| formula | symmetry | case | method | remark | B_0 [GPa] |
|---|---|---|---|---|---|
| Ba2CoKN | P4/mmm | - | PET-OMat-S (machine-learned potential) | - | 36 |
| SrCaBi4O8 | Cm | - | MACE-MPA-0+D3(BJ) (machine-learned potential) | - | 33 |
| InTlF6 | R-3 | - | GGA-PBEsol | - | 17 |
| Al7AsSb6 | I-4m2 | - | PET-OMat-S (machine-learned potential) | - | 51 |
| Cu4SnSb | P4mm | - | SevenNet-l3i5 (machine-learned potential) | - | 96 |
| Cs3SO4F | P-43m | - | r²SCAN | - | 27 |
| Ru2CoSi | F-43m | - | HSEsol | doubtful: the cell is unstable against strain in DFT | 240 |
| CaIr2Pb7 | I4/mmm | using the CaIr2In7 cell parameters | GGA-PBEsol | - | 132 |